{"formula": "VMo2NbSe8", "sg": "P-6m2", "case": "As_Se center (site 4 of 4), 1/24 substitution", "xc": "PBEsol+DMFT", "max. long-lived d moment (PM state) [μB]": 0.653, "largest instantaneous d-shell magnetic moment [μB]": 1.910}
{"formula": "CsCl-type MnPd", "case": "Na_Pd center, 1/16 substitution", "xc": "PBEsol+DMFT", "max. long-lived d moment (PM state) [μB]": 3.968, "largest instantaneous d-shell magnetic moment [μB]": 4.043}
{"formula": "Nb2CN", "sg": "P63/mmc", "case": "P_C center, 1/8 substitution", "xc": "PBEsol+DMFT", "max. long-lived d moment (PM state) [μB]": 0.078, "largest instantaneous d-shell magnetic moment [μB]": 1.655}
{"formula": "RuAl2", "sg": "I4/mmm", "xc": "PBEsol+DMFT", "max. long-lived d moment (PM state) [μB]": 0.038, "largest instantaneous d-shell magnetic moment [μB]": 1.383, "mass enhancement m*/m": 1.093}
{"formula": "(11-20)-oriented NiTe surface", "sg": "R3m", "case": "slab thickness = 10.3 Å", "xc": "PBEsol+DMFT", "max. long-lived d moment (PM state) [μB]": 0.111, "largest instantaneous d-shell magnetic moment [μB]": 0.998, "mass enhancement m*/m": 1.350}
{"formula": "MnSnF6", "sg": "P-1", "case": "Cu_Mn center, 1/4 substitution", "xc": "PBEsol+DMFT", "max. long-lived d moment (PM state) [μB]": 4.911, "largest instantaneous d-shell magnetic moment [μB]": 4.920}
{"formula": "V3WMn4", "sg": "Pmmm", "case": "neutral Mn-on-V antisite (8-fold site), 32-atom cell", "xc": "PBEsol+DMFT", "max. long-lived d moment (PM state) [μB]": 2.755, "largest instantaneous d-shell magnetic moment [μB]": 3.145}
{"formula": "(1 1 1)-oriented L12 CrPt3 surface", "sg": "Pm-3m", "case": "slab thickness = 6.7 Å", "xc": "PBEsol+DMFT", "max. long-lived d moment (PM state) [μB]": 4.087, "largest instantaneous d-shell magnetic moment [μB]": 4.215}
{"formula": "Cu4Ga3FeS8", "sg": "C2", "xc": "PBEsol+DMFT", "max. long-lived d moment (PM state) [μB]": 3.217, "largest instantaneous d-shell magnetic moment [μB]": 3.314}
{"formula": "MoMnAs", "case": "slab model of the (110) surface, about 8 Å thick, orientation given in the ordered crystal's axes, with titanium in place of the outermost manganese", "xc": "PBEsol+DMFT", "max. long-lived d moment (PM state) [μB]": 0.159, "largest instantaneous d-shell magnetic moment [μB]": 1.869, "mass enhancement m*/m": 1.167}
{"formula": "KMnF4", "sg": "P21/c", "case": "(010) surface, 7.7 Å film", "xc": "PBEsol+DMFT", "max. long-lived d moment (PM state) [μB]": 3.922, "largest instantaneous d-shell magnetic moment [μB]": 3.975}
{"formula": "(11-20)-oriented CoAl3 surface", "sg": "P-3m1", "case": "slab thickness = 8.4 Å", "xc": "PBEsol+DMFT", "max. long-lived d moment (PM state) [μB]": 0.698, "largest instantaneous d-shell magnetic moment [μB]": 1.432, "mass enhancement m*/m": 1.778}
{"formula": "ZrCrGe", "sg": "P31m", "case": "Zr_Cr^0 center, 27-site supercell", "xc": "PBEsol+DMFT", "max. long-lived d moment (PM state) [μB]": 2.513, "largest instantaneous d-shell magnetic moment [μB]": 3.099}
{"formula": "K3CrO8", "sg": "I-42m", "xc": "PBEsol+DMFT", "max. long-lived d moment (PM state) [μB]": 1.118, "largest instantaneous d-shell magnetic moment [μB]": 1.840}
{"formula": "Ti3VC3N", "sg": "Cm", "xc": "PBEsol+DMFT", "max. long-lived d moment (PM state) [μB]": 0.088, "largest instantaneous d-shell magnetic moment [μB]": 1.729, "mass enhancement m*/m": 1.133}
{"formula": "Co5Ni4", "sg": "I4/mmm", "xc": "PBEsol+DMFT", "max. long-lived d moment (PM state) [μB]": 0.956, "largest instantaneous d-shell magnetic moment [μB]": 1.655}
{"formula": "L12 Mn3Ge", "case": "Re_Mn center, 1/24 substitution", "xc": "PBEsol+DMFT", "max. long-lived d moment (PM state) [μB]": 3.058, "largest instantaneous d-shell magnetic moment [μB]": 3.341}
{"formula": "Pt2NiAl3", "sg": "R3m", "case": "Ga_Al center (site 2 of 3), dopant: Ga, 16.7%", "xc": "PBEsol+DMFT", "max. long-lived d moment (PM state) [μB]": 0.153, "largest instantaneous d-shell magnetic moment [μB]": 1.036}
{"formula": "CdSnPSb", "sg": "I212121", "case": "vanadium at the Sn position, 1/8 substitution", "xc": "PBEsol+DMFT", "max. long-lived d moment (PM state) [μB]": 1.904, "largest instantaneous d-shell magnetic moment [μB]": 2.513}
{"formula": "RuO2", "sg": "Pa-3", "xc": "PBEsol+DMFT", "max. long-lived d moment (PM state) [μB]": 0.520, "largest instantaneous d-shell magnetic moment [μB]": 1.676}
{"formula": "(1 0 0)-oriented VW surface", "sg": "P4/nmm", "case": "slab thickness = 9.2 Å", "xc": "PBEsol+DMFT", "max. long-lived d moment (PM state) [μB]": 0.686, "largest instantaneous d-shell magnetic moment [μB]": 2.071, "mass enhancement m*/m": 1.278}
{"formula": "FeCo4Ga3", "sg": "R-3m", "case": "v_Fe^0 center, 32-site supercell", "xc": "PBEsol+DMFT", "max. long-lived d moment (PM state) [μB]": 2.541, "largest instantaneous d-shell magnetic moment [μB]": 2.753}
{"formula": "ScTiIrCo", "sg": "F-43m", "case": "neutral Ir vacancy, 32-atom cell", "xc": "PBEsol+DMFT", "max. long-lived d moment (PM state) [μB]": 0.681, "largest instantaneous d-shell magnetic moment [μB]": 1.611}
{"formula": "Fe2NiAl3", "sg": "P4/mmm", "case": "Sn_Al center (next to 6 Al, 4 Fe and 4 Ni), 1/12 substitution", "xc": "PBEsol+DMFT", "max. long-lived d moment (PM state) [μB]": 0.440, "largest instantaneous d-shell magnetic moment [μB]": 1.672}